1. MoSSe, sheet, -2% biaxial strain in its plane: DFT-PBE E_strained − E_unstrained 12.02 meV atom⁻¹, average in-plane stress σ2D (+ tensile, − compressive) -3.277 N/m